Calculations on Hf8Ti25Si15 (I422) with DFT-r2SCAN yield a calculated bandgap of 0.0 eV.
With DFT-r2SCAN, we obtain for alpha-Hg2O7Te2 a bulk modulus B_0 of 88 GPa.
Calculations on CaNa2P4Ru4 (I4/mmm, tetragonal) with DFT-r2SCAN yield a theoretical density of 5.43 g/cm3, an energy of cohesion of 4.74 eV/atom and a Fermi-level density of states of 0.304 per eV per atom.
With DFT-r2SCAN, we obtain for BiCaO6SrTa (P21, monoclinic) a G-modulus of 48 GPa and a Young's modulus of 127 GPa.
Calculations on BrCsPb30Se30 (R-3, rhombohedral) with HSEsol yield a calculated bandgap of 0.8 eV.
Calculations on cadmium hydroxychloride (P-3m1, trigonal) with r2SCAN+rVV10 yield an electron density-of-states effective mass of 0.39 m0, a hole DOS mass of 5.38 m0, a minimum energy separation to the next conduction band for states near the CBM of 2.14 eV, a lightest principal electron mass of 0.36 m0, an effective electron mass m_n* in the direction of largest mass of 0.49 m0 and an energy of the lowest opposite-spin conduction state above the conduction band minimum of 0.00 eV.
With DFT-r2SCAN, we obtain for OsSc2 (I4/mmm, tetragonal) a net magnetization of 0.0 μ_B/atom.
Calculations on Ga3InO6 (P-1, triclinic) with DFT-HSE06 yield a ΔE_f of -1.9 eV/atom.
Calculations on Ag2PbSe3 (Cc, monoclinic) with DFT-HSE06 yield a calculated bandgap of 0.1 eV.
With DFT-r2SCAN, we obtain for GeO8Sn2Th (I-42m, tetragonal) an atomic volume of 12 Å3/atom.
Calculations on CrLu2O6 (C2/c, monoclinic) with DFT-r2SCAN yield a theoretical density of 7.86 g/cm3, a decomposition energy ΔE_d (compound minus competing phases) of 27 meV atom⁻¹ and an energy of cohesion of 6.18 eV/atom.
Calculations on ilmenite-type O3SnTi with DFT-r2SCAN yield a ΔE_f of -2.5 eV/atom.